Crystal & System & Functional & Remark & Lower limit of log10 of the uptake rate on Mo(110) over that on nitrided HfO2 (550 °C) & Upper limit of log10 of the uptake rate on Mo(110) over that on nitrided HfO2 (550 °C) \\
\hline
bare Mo(110) versus aminated monoclinic HfO2(001), with 3.8 bridging NH2 and 3.8 bridging OH per nm² & initial uptake of MoO2Cl2 with no inhibitor, precursor at 10 Pa & transition-state theory on optB88-vdW//r2SCAN+rVV10 (no better than guessing on published processes) & r2SCAN+rVV10 missed its lab check on sticking probabilities; first steps on ideal surfaces, not a film's selectivity; the limits are for a further step that takes 1 s or no time; the slab has a lower form; this approach missed its lab check on selectivity; uptake on Mo(110) may be too high; uptake on nitrided HfO2 may be too high & 0.1 & 1.2 \\